PBEsol run on AlCdInS₂Te₂ (#5) finished: formation energy per atom = -0.55 eV/atom